Calculated properties

Compound & System & Theory & Remark & ΔETS (vs. separated reactants) [eV] & Change in transition-state energy on inhibition, inhibited minus uninhibited, most favourable site on each surface [eV] \\
\hline
OH-terminated amorphous HfO2 (6.7 OH nm⁻²) & reaction O-H* + Hf(NMe2)4 → O-Hf(NMe2)3* + HNMe2 (Hf(NMe2)4 = tetrakis(dimethylamido)hafnium) at a full inhibitor layer of trimethoxy(propyl)silane (bound by Si(nPr)(OMe)3 + H* → SiC5H13O2* + CH4O; 2.5 per nm²), less one molecule per cell,, 1.19 nm² supercell & rev-vdW-DF2//r²SCAN+rVV10 & not checked against measurements; one patch of a glass that a learned potential made; the top may be a constrained point on the way into the layer & -0.04 & 1.63 \\